Calculated properties

* reaction TaF<sub>5</sub>(g) + SiH<sub>3</sub>N(CH<sub>3</sub>)<sub>2</sub>(g) → Ta(N(CH<sub>3</sub>)<sub>2</sub>)F<sub>4</sub>(g) + SiH<sub>3</sub>F(g) (ligand exchange): transition-state theory with Eckart tunneling on ωB97M-V//ωB97X-D3(BJ) (remark: not checked against measurements; overstated, as the saddle lies below the reactants) log10 rate constant (cm3 molecule-1 s-1, 100 °C, high-P limit) -12.1, log10 rate constant (cm3 molecule-1 s-1, 200 °C, high-P limit) -12.8, log10 rate constant (cm3 molecule-1 s-1, 300 °C, high-P limit) -13.3, log10 rate constant (cm3 molecule-1 s-1, 400 °C, high-P limit) -13.5
* GeH<sub>3</sub> + H<sub>2</sub> abstraction channel of the gas-phase H + GeH<sub>4</sub> reaction: transition-state theory with Eckart tunneling on PBE0-D3(BJ)//ωB97X-D3(BJ) log10 rate constant (cm3 molecule-1 s-1, 100 °C, high-P limit) -10.0, log10 rate constant (cm3 molecule-1 s-1, 200 °C, high-P limit) -9.9, log10 rate constant (cm3 molecule-1 s-1, 300 °C, high-P limit) -9.8, log10 rate constant (cm3 molecule-1 s-1, 400 °C, high-P limit) -9.7
* gas-phase reaction Al(CH3CH(CH3)O)(CH3)2 + cyclo[CH2SiH2CH2SiH2] → Al(CH2SiH2CH2SiH2OCH(CH3)2)(CH3)2, second reactant: a molecular model of a carbosilane ring of two Si; surface modeled: a low-k organosilicate: transition-state theory with Eckart tunneling on ωB97M-V//ωB97X-D3(BJ) (remark: not checked against measurements; another of the model's groups binds in the highest saddle, which may lie too low; overstated, as the saddle lies below the reactants) log10 rate constant (cm3 molecule-1 s-1, 100 °C, high-P limit) -16.2, log10 rate constant (cm3 molecule-1 s-1, 200 °C, high-P limit) -16.2, log10 rate constant (cm3 molecule-1 s-1, 300 °C, high-P limit) -16.2, log10 rate constant (cm3 molecule-1 s-1, 400 °C, high-P limit) -16.2
* reaction ZrCl<sub>4</sub>(g) + Si<sub>2</sub>H<sub>6</sub>(g) → Zr(SiH<sub>3</sub>)Cl<sub>3</sub>(g) + SiH<sub>3</sub>Cl(g): transition-state theory with Eckart tunneling on ωB97M-V//ωB97X-D3(BJ) (remark: not checked against measurements) log10 rate constant (cm3 molecule-1 s-1, 100 °C, high-P limit) -35.4, log10 rate constant (cm3 molecule-1 s-1, 200 °C, high-P limit) -30.9, log10 rate constant (cm3 molecule-1 s-1, 300 °C, high-P limit) -28.0, log10 rate constant (cm3 molecule-1 s-1, 400 °C, high-P limit) -25.9
* gas-phase reaction MoOF4 + SiH3NHSiH3 → MoO(N(SiH3)2)F3 + HF, second reactant: a molecular model of an imide bridge; surface modeled: silicon nitride: transition-state theory with Eckart tunneling on ωB97M-V//ωB97X-D3(BJ) (ωB97X-V for some structures) (remark: not checked against measurements) log10 rate constant (cm3 molecule-1 s-1, 100 °C, high-P limit) -21.7, log10 rate constant (cm3 molecule-1 s-1, 200 °C, high-P limit) -20.4, log10 rate constant (cm3 molecule-1 s-1, 300 °C, high-P limit) -19.4, log10 rate constant (cm3 molecule-1 s-1, 400 °C, high-P limit) -18.8
* gas-phase reaction Hf(CH3O)3Cp + C6H5OH → Hf(OC6H5)(CH3O)2Cp + CH3OH, second reactant: a molecular model of a phenolic hydroxyl; surface modeled: an oxidised carbon mask, or a resist: transition-state theory with Eckart tunneling on r2SCAN-D4//ωB97X-D3(BJ) (remark: not checked against measurements; overstated, as the saddle lies below the reactants) log10 rate constant (cm3 molecule-1 s-1, 100 °C, high-P limit) -13.6, log10 rate constant (cm3 molecule-1 s-1, 200 °C, high-P limit) -14.3, log10 rate constant (cm3 molecule-1 s-1, 300 °C, high-P limit) -14.7, log10 rate constant (cm3 molecule-1 s-1, 400 °C, high-P limit) -14.9
* gas-phase ligand exchange SiH2Cl2 + SiH2Cl2 → SiHCl3 + SiH3Cl: transition-state theory with Eckart tunneling on CCSD(T)//ωB97X-D3(BJ) (remark: not checked against measurements) log10 rate constant (cm3 molecule-1 s-1, 100 °C, high-P limit) -40.3, log10 rate constant (cm3 molecule-1 s-1, 200 °C, high-P limit) -34.8, log10 rate constant (cm3 molecule-1 s-1, 300 °C, high-P limit) -31.2, log10 rate constant (cm3 molecule-1 s-1, 400 °C, high-P limit) -28.7
* the gas-phase ligand exchange SiCl4 + Si2H6 → SiHCl3 + SiH3SiH2Cl: transition-state theory with Eckart tunneling on PW6B95-D3(BJ)//ωB97X-D3(BJ) (remark: not checked against measurements) log10 rate constant (cm3 molecule-1 s-1, 100 °C, high-P limit) -37.6, log10 rate constant (cm3 molecule-1 s-1, 200 °C, high-P limit) -32.6, log10 rate constant (cm3 molecule-1 s-1, 300 °C, high-P limit) -29.3, log10 rate constant (cm3 molecule-1 s-1, 400 °C, high-P limit) -27.0
* the gas-phase oxidative addition Ru(dmbd)(CO)2 + H2 → RuH2(dmbd)(CO)2, dmbd: 2,3-dimethylbutadiene: transition-state theory with Eckart tunneling on ωB97M-V//ωB97X-D3(BJ) (remark: this method missed its lab check on rates; in ωB97M-V at 300 °C it's limited by collisions, so only an upper bound; a lower saddle may exist; overstated, as the saddle lies below the reactants; may be far slower at low pressure) log10 rate constant (cm3 molecule-1 s-1, 100 °C, high-P limit) -8.8, log10 rate constant (cm3 molecule-1 s-1, 200 °C, high-P limit) -8.8, log10 rate constant (cm3 molecule-1 s-1, 300 °C, high-P limit) -8.9, log10 rate constant (cm3 molecule-1 s-1, 400 °C, high-P limit) -9.1
* the gas-phase protolysis AlH(CH3)2 + N2H4 → AlH(NH2NH)(CH3) + CH4: transition-state theory with Eckart tunneling on ωB97M-V//ωB97X-D3(BJ) (remark: this method missed its lab check on rates) log10 rate constant (cm3 molecule-1 s-1, 100 °C, high-P limit) -16.8, log10 rate constant (cm3 molecule-1 s-1, 200 °C, high-P limit) -16.3, log10 rate constant (cm3 molecule-1 s-1, 300 °C, high-P limit) -15.9, log10 rate constant (cm3 molecule-1 s-1, 400 °C, high-P limit) -15.6
* gas-phase conversion of MoCl<sub>4</sub> to Mo(NH<sub>2</sub>NH)Cl<sub>3</sub> via protonolysis by N<sub>2</sub>H<sub>4</sub> with release of HCl: transition-state theory with Eckart tunneling on r2SCAN-D4//ωB97X-D3(BJ) (remark: the same calculation in ωB97M-V missed its lab check on rates; overstated, as the saddle lies below the reactants) log10 rate constant (cm3 molecule-1 s-1, 100 °C, high-P limit) -11.2, log10 rate constant (cm3 molecule-1 s-1, 200 °C, high-P limit) -11.8, log10 rate constant (cm3 molecule-1 s-1, 300 °C, high-P limit) -12.1, log10 rate constant (cm3 molecule-1 s-1, 400 °C, high-P limit) -12.3
* the gas-phase ligand exchange Ni(acac)2 + BH3 → NiH(acac) + BH2OC(CH3)(CHC(CH3)(O)), acac: acetylacetonate: transition-state theory with Eckart tunneling on r2SCAN-D4//ωB97X-D3(BJ) (remark: not checked against measurements; a ground state's spin is unsure) log10 rate constant (cm3 molecule-1 s-1, 100 °C, high-P limit) -17.4, log10 rate constant (cm3 molecule-1 s-1, 200 °C, high-P limit) -16.6, log10 rate constant (cm3 molecule-1 s-1, 300 °C, high-P limit) -16.1, log10 rate constant (cm3 molecule-1 s-1, 400 °C, high-P limit) -15.6
* the gas-phase reaction CH3C(O)OH + cyclo[OSiH2OSiH2OSiH2] → CH3C(O)OSiH2OSiH2OSiH2OH, second reactant: a molecular model of a siloxane ring of three Si; surface modeled: silica: transition-state theory with Eckart tunneling on PW6B95-D3(BJ)//ωB97X-D3(BJ) (remark: not checked against measurements) log10 rate constant (cm3 molecule-1 s-1, 100 °C, high-P limit) -22.9, log10 rate constant (cm3 molecule-1 s-1, 200 °C, high-P limit) -21.2, log10 rate constant (cm3 molecule-1 s-1, 300 °C, high-P limit) -20.0, log10 rate constant (cm3 molecule-1 s-1, 400 °C, high-P limit) -19.2
* insertion SiH<sub>3</sub>N(CH<sub>3</sub>)<sub>2</sub>(g) + SiCl<sub>2</sub>(g) → CH<sub>3</sub>N(CH<sub>3</sub>)SiH<sub>2</sub>SiHCl<sub>2</sub>(g): transition-state theory with Eckart tunneling on r2SCAN-D4//ωB97X-D3(BJ) (remark: the same calculation in ωB97M-V missed its lab check on rates; may be far slower at low pressure) log10 rate constant (cm3 molecule-1 s-1, 100 °C, high-P limit) -16.3, log10 rate constant (cm3 molecule-1 s-1, 200 °C, high-P limit) -16.1, log10 rate constant (cm3 molecule-1 s-1, 300 °C, high-P limit) -15.9, log10 rate constant (cm3 molecule-1 s-1, 400 °C, high-P limit) -15.8
* SiH<sub>2</sub>I<sub>2</sub> + SiH<sub>2</sub>Cl<sub>2</sub> → SiHClI<sub>2</sub> + SiH<sub>3</sub>Cl (gas-phase ligand exchange): transition-state theory with Eckart tunneling on ωB97M-V//ωB97X-D3(BJ) (remark: not checked against measurements) log10 rate constant (cm3 molecule-1 s-1, 100 °C, high-P limit) -39.1, log10 rate constant (cm3 molecule-1 s-1, 200 °C, high-P limit) -34.0, log10 rate constant (cm3 molecule-1 s-1, 300 °C, high-P limit) -30.6, log10 rate constant (cm3 molecule-1 s-1, 400 °C, high-P limit) -28.2
* gas-phase protolysis Rh(C2H4)2(acac) + HCl → Rh(C2H4)2Cl + Hacac, Hacac: acetylacetone (enol), acac: acetylacetonate: transition-state theory with Eckart tunneling on PW6B95-D3(BJ)//ωB97X-D3(BJ) (remark: the same calculation in ωB97M-V missed its lab check on rates) log10 rate constant (cm3 molecule-1 s-1, 100 °C, high-P limit) -17.0, log10 rate constant (cm3 molecule-1 s-1, 200 °C, high-P limit) -16.2, log10 rate constant (cm3 molecule-1 s-1, 300 °C, high-P limit) -15.6, log10 rate constant (cm3 molecule-1 s-1, 400 °C, high-P limit) -15.2